Simulation summary

[r²SCAN+U] tetragonal CrMoSiO6 (P42nm): rigidity modulus = 146 GPa, Young modulus = 370 GPa
[r2SCAN] Mg2Ti3C2O3 (R-3m): rigidity modulus = 142 GPa, Young modulus = 346 GPa
[r2SCAN] rhombohedral MgZr(BO3)2 (R-3): rigidity modulus = 82 GPa, Young modulus = 209 GPa
[r²SCAN+rVV10] rhombohedral MnSb2S4 (R-3m): rigidity modulus = 22 GPa, Young modulus = 56 GPa
[r2SCAN] tetragonal TlAuGeTe3 (I422): rigidity modulus = 8 GPa, Young modulus = 21 GPa
[r2SCAN] TmRu2 (P63/mmc), no spin: rigidity modulus = 45 GPa, Young modulus = 125 GPa
[r2SCAN] TiVTc2 (Fm-3m): rigidity modulus = 99 GPa, Young modulus = 261 GPa
[r2SCAN] trigonal Cs4BaSr3As4O12 (P3): rigidity modulus = 20 GPa, Young modulus = 50 GPa
[r²SCAN+U] β-CrPO4: rigidity modulus = 89 GPa, Young modulus = 219 GPa
[r²SCAN+rVV10] monoclinic Au6Sn7Si3P12 (C2): rigidity modulus = 36 GPa, Young modulus = 95 GPa
[r²SCAN+U] perovskite YFeO3: rigidity modulus = 91 GPa, Young modulus = 236 GPa
[r2SCAN] huttonite (ThSiO4): rigidity modulus = 71 GPa, Young modulus = 187 GPa
[r²SCAN+U] NiCoO3 (R-3): rigidity modulus = 105 GPa, Young modulus = 272 GPa
[r2SCAN] Na2ZnB6 (P4/mmm): rigidity modulus = 30 GPa, Young modulus = 80 GPa
[r2SCAN] orthorhombic Fe6GeTe6S2 (C222): rigidity modulus = 12 GPa, Young modulus = 30 GPa
[r²SCAN+rVV10] tetragonal BeInAlSiAs4 (I-4): rigidity modulus = 47 GPa, Young modulus = 117 GPa
[r2SCAN] orthorhombic BaSn4 (Cmcm): rigidity modulus = 20 GPa, Young modulus = 51 GPa
[r2SCAN] half-Heusler TiRhBi: rigidity modulus = 46 GPa, Young modulus = 124 GPa
[r2SCAN] hexagonal CsHf3Bi4As (P6/mmm): rigidity modulus = 16 GPa, Young modulus = 40 GPa
[r²SCAN+rVV10] NF3 (P63): rigidity modulus = 3.6 GPa, Young modulus = 9.2 GPa
[r2SCAN] PtBe5 (F-43m): rigidity modulus = 175 GPa, Young modulus = 393 GPa
[r2SCAN] monoclinic Pt7AsS13 (P2/m): rigidity modulus = 27 GPa, Young modulus = 68 GPa
[r2SCAN] Er2O2(SO4) (C2/c): rigidity modulus = 56 GPa, Young modulus = 148 GPa
[r2SCAN] cubic Sc3GeB (Pm-3m): rigidity modulus = 77 GPa, Young modulus = 179 GPa
[r²SCAN+rVV10] orthorhombic Li2Ga3AsTe4 (Cmc21): rigidity modulus = 16 GPa, Young modulus = 41 GPa
[r²SCAN+rVV10] RhSiSe (P21/c): rigidity modulus = 81 GPa, Young modulus = 204 GPa
[r²SCAN+rVV10] tetragonal K4AgTe3 (I4/mcm): rigidity modulus = 15 GPa, Young modulus = 37 GPa
[PBEsol] hexagonal LiAgGe (P63/mmc): rigidity modulus = 21 GPa, Young modulus = 57 GPa
[r²SCAN+U] monoclinic FeMoO3 (C2/m): rigidity modulus = 51 GPa, Young modulus = 137 GPa
[r2SCAN] orthorhombic ZrSnO4 (Pmmm): rigidity modulus = 98 GPa, Young modulus = 253 GPa
[r²SCAN+U] CaNi2(VO)2(PO4)4 (Pmc21): rigidity modulus = 40 GPa, Young modulus = 104 GPa
[r2SCAN] monoclinic MgZnAl2Sb2Te2 (P21): rigidity modulus = 24 GPa, Young modulus = 61 GPa